Calculated properties

rev-vdW-DF2 run on (111) facet of NiSi, Ni/Si-terminated, with adsorbed NH2, slab cell with a surface area of 1.16 nm² (remark: the surface itself rearranges) finished: electron work function at a surface coverage of 12.1 nm⁻² = 2.73 eV, average Bader charge per adsorbate at a coverage of 12.1 nm⁻² = -0.75 e
PBEsol ΔSCF on r²SCAN+rVV10 geometries run on bare monoclinic HfO2(-111), O atom (in CHO2; bonded to C, and to Hf of the surface; one of 2 alike) of reacted HCOOH (split into CHO2 (on Hf) and H (on O)), coverage 0.76 per nm² (remark: its lab check passed, but had no case like this; other products may be lower) finished: EB(O 1s) (adsorbate-free surface E_vac = 0, calibrated to one experimental line) = 537.76 eV, oxygen 1s core-electron binding energy shift (ΔCEBE) from the same level in the substrate = 2.10 eV
r²SCAN+rVV10 run on hydroxylated α-Al2O3(0001), with 15.3 bridging OH per nm², loss peak (mostly the O-H stretch of OH bonded to two Al; the higher in wavenumber of 2 such) in the infrared difference spectrum (after less before, reacting groups only, field normal to the surface, 20 cm-1 line width) of the step O-H* + MoF6 → O-MoF5* + HF, 1.4 nm² cell (remark: not checked against measurements; the product may have lower forms) finished: lost infrared intensity, normalised to one cell and quoted for a single line of matching height = 38 km/mol
r2SCAN meta-GGA run on the Σ89 (994)[1-10] symmetric tilt grain boundary in bcc W (remark: not checked against measurements) finished: ideal work of separation referenced to relaxed pristine surfaces = 4.76 J m-2, W_sep (perfect crystal, cleaved on the boundary planes) = 7.76 J m-2